DFT results

Within r2SCAN ΔSCF on r2SCAN+rVV10 geometries, an O atom (bonded to H and C) of intact adsorbed EtCOOH on clean Cu(111) surface (surface concentration Γ = 1.14 nm⁻²) (remark: not checked against measurements) is found to have a core-level O 1s binding-energy shift (relative to O bonded to H and C in gaseous EtCOOH, after adding the adsorbate-free surface's work function) of -1.61 eV, an initial-state part of the O 1s shift (relative to O bonded to H and C in gaseous EtCOOH, after adding the adsorbate-free surface's work function) of 1.25 eV and a final-state (screening) part of the O 1s shift (relative to O bonded to H and C in gaseous EtCOOH, after adding the adsorbate-free surface's work function) of -2.86 eV.
Within r2SCAN+rVV10, a gain peak (mostly the Ge-H stretch of GeH bonded to three Si) in the infrared difference spectrum (after less before, reacting groups only, field normal to the surface, 20 cm-1 line width) of the step SiH3CH3(g) → SiH2CH3* + H* (at neighbouring atoms of two dimers in one row (bare Ge and bare Ge)) on clean (2 × 1) Si(001) surface (cell covering 2.4 square nanometres) (remark: not checked against measurements; this method's intensities are noisy on Si and Ge, and weak ones by twofold or more; the product may have lower forms) is found to have a height-matched single-line IR intensity gained per simulation cell of 19 km/mol.